We ran DFT-PBEsol on In2Ga2NAs3 (Cm) and found that its ΔE_f is -0.14 eV/atom.
We ran PET-OMAD-S (machine-learned potential) on RhPdCuAl (F-43m) (+2% biaxial strain in the (111) plane) (remark: without LO-TO splitting) and found that its maximum zone-center phonon frequency (no LO-TO splitting) is 301 1/cm.
When BiSeBr (P63mc) is calculated with r²SCAN+D4, the ΔE_f is -0.73 eV/atom.
When W3MoS3Se5 (P3m1) (under 1.5 GPa pressure) is calculated with r²SCAN+D3(BJ), the cell volume per atom is 18.9 Å^3/atom.
We ran PET-MAD-S 1.6 (machine-learned potential) on Cs2PoI6 (I4/m) (biaxial ε_∥ = +1.5%, (001) plane) and found that its strain energy E_s is 1.299 meV/atom and its average of the two in-plane principal stresses (tension taken as positive) is 0.260 GPa.
We ran TASK on CuF3 (C2/m) and found that its net spin moment is 0.50 μ_B/atom.
We ran RPA@PBEsol on Mn5Ga (Cmmm) (remark: doubtful: it includes the strain energy of another functional's geometry) and found that its ΔE_f is -0.06 eV/atom.
When TiAl6 (C2/m) is calculated with DFT-r2SCAN, the electrical resistivity at 300 K is 25.5 μΩ-cm.